DFT results

According to HSE06, interstitial C in beta-Si3N4 in P63/m (charge +1, spin 1/2, about C1 symmetry, nucleus: Si with 4 N at 1.71 to 1.89 Å, 2.74 Å from the atom with the most spin) has an atomic spin population (Voronoi partitioning) of 0.021 electrons, a s-orbital spin population in the atom's PAW sphere of 0.006 electrons, an atomic p spin population ρp (PAW sphere) of 0.007 electrons and a d-orbital spin population in the atom's PAW sphere of 0.003 electrons. At the PBEsol on HSE06 geometries level, the (V_Ge–V_Ge) defect complex in germanium (Ge) (at the measured lattice, charge -3, spin 1/2, about C1 symmetry, nucleus: Ge with 3 Ge at 2.49 to 2.52 Å, with the most spin) (remark: probably depends on the cell's size; sensitive to the k-mesh) shows an atomic spin population (Voronoi partitioning) of 0.078 electrons. According to PBEsol on HSE06 geometries, N_O in rutile tin dioxide (charge +1, spin 1, about Cs symmetry, nucleus: Sn with 6 O at 2.06 to 2.08 Å, 3.6 Å from the atom with the most spin) (remark: this charge is never the stable one) has an atomic spin population (Voronoi partitioning) of -0.001 electrons. At the r²SCAN on HSE06 geometries level, the (B_Si–C_O) defect complex in α-quartz silica in P3221, No. 154 (charge 0, spin 1/2, about C1 symmetry, nucleus: C with 1 O at 1.38 Å, 1 B at 1.55 Å and 1 Si at 1.85 Å, part of the defect and with the most spin) shows an atomic spin population (Voronoi partitioning) of 0.738 electrons. According to HSE06, the (Ge_Si–N_Si) defect complex in silicon (Si) (charge 0, spin 1/2, about C3v symmetry, nucleus: Si with 4 Si at 2.34 to 2.36 Å, 3.84 Å from the atom with the most spin, mean of 6 alike) (remark: sensitive to the k-mesh) has an atomic spin population (Voronoi partitioning) of 0.002 electrons. According to r²SCAN on HSE06 geometries, interstitial H in C in Fd-3m (charge 0, spin 1/2, about D3d symmetry, nucleus: C with 4 C at 1.48 to 1.55 Å, 1.48 Å from the atom with the most spin, mean of 6 alike) has an atomic spin population (Voronoi partitioning) of -0.007 electrons. According to DD-PBE0 on HSE06 geometries, the (O_As–V_Ga) defect complex in gallium arsenide (GaAs) (charge -1, spin 1/2, about Cs symmetry, nucleus: Ga with 4 As at 2.43 to 2.48 Å, 2.43 Å from the atom with the most spin, mean of 2 alike) has an atomic spin population (Voronoi partitioning) of 0.009 electrons. At the HSE06 level, H_i in hafnium oxide (HfO2) in Pca21, No. 29 (charge 0, spin 1/2, about C1 symmetry, nucleus: Hf with 7 O at 2.03 to 2.27 Å, 4.66 Å from the atom with the most spin) (remark: this charge is never the stable one; the electron may be partly the host's own) shows an atomic spin population (Voronoi partitioning) of 0.006 electrons, a s-orbital spin population in the atom's PAW sphere of 0.001 electrons and a d-orbital spin population in the atom's PAW sphere of 0.006 electrons. According to r²SCAN on HSE06 geometries, the (N_i–N_i) defect complex in 4H-silicon carbide (4H polytype, charge -1, spin 1/2, about C1 symmetry, nucleus: C with 4 Si at 1.82 to 1.94 Å, 2.36 Å from the atom with the most spin) (remark: this charge is never the stable one) has an atomic spin population (Voronoi partitioning) of 0.063 electrons. At the DD-PBE0 on HSE06 geometries level, Al_Hf in HZO (HfZrO4) in Pc, No. 7 (polar orthorhombic phase, Hf and Zr in alternate (001) planes, charge +1, spin 1, about C1 symmetry, nucleus: Hf with 7 O at 2.02 to 2.23 Å, 3.73 Å from the atom with the most spin) (remark: a lower, rearranged state exists) shows an atomic spin population (Voronoi partitioning) of -0.017 electrons. At the PBEsol on HSE06 geometries level, V_N in disilicon dinitride oxide (Si2N2O) in Cmc21, No. 36 (charge 0, spin 1/2, about C1 symmetry, nucleus: Si with 1 O at 1.65 Å and 2 N at 1.77 Å, 2.77 Å from the atom with the most spin) (remark: a lower, rearranged state exists; the state is in doubt) shows an atomic spin population (Voronoi partitioning) of 0.124 electrons. According to r²SCAN on HSE06 geometries, H_i in cubic yttrium oxide (charge 0, spin 1/2, about C3 symmetry, nucleus: Y with 6 O at 2.25 to 2.33 Å, 4.43 Å from the atom with the most spin, mean of 3 alike) (remark: this charge is never the stable one) has an atomic spin population (Voronoi partitioning) of 0.001 electrons. At the r²SCAN on HSE06 geometries level, Si on N's site in wurtzite AlN in P63mc (charge +2, spin 3/2, about C3v symmetry, nucleus: Al with 4 N at 1.85 to 1.94 Å and 1 Al at 2.61 Å, 4.6 Å from the atom with the most spin, mean of 3 alike) shows an atomic spin population (Voronoi partitioning) of 0.010 electrons. According to DD-PBE0 on HSE06 geometries, the (V_O–H_i) defect complex in hafnium silicate (HfSiO4) in I41/amd, No. 141 (charge -2, spin 1/2, about C1 symmetry, nucleus: Si with 4 O at 1.58 to 1.64 Å, 3.23 Å from the atom with the most spin) has an atomic spin population (Voronoi partitioning) of 0.005 electrons. According to HSE06, the (F_O–F_i) defect complex in IGZO (InGaZnO4) in P2/m, No. 10 (Ga and Zn ordered in rows, charge +1, spin 1/2, on the O site with 2 Ga and 2 Zn at a mean 1.99 Å, about C1 symmetry, nucleus: F with 1 Ga at 1.83 Å, part of the defect, 4.05 Å from the atom with the most spin) has an atomic spin population (Voronoi partitioning) of 0.001 electrons and an atomic p spin population ρp (PAW sphere) of 0.001 electrons. At the HSE06 level, Cu on Ti's site in rutile TiO2 in P42/mnm (charge -1, spin 1, about D2h symmetry, nucleus: Cu with 6 O at 1.99 Å, part of the defect and with the most spin) shows an atomic spin population (Voronoi partitioning) of 1.094 electrons, a s-orbital spin population in the atom's PAW sphere of -0.006 electrons, an atomic p spin population ρp (PAW sphere) of -0.011 electrons and a d-orbital spin population in the atom's PAW sphere of 1.117 electrons.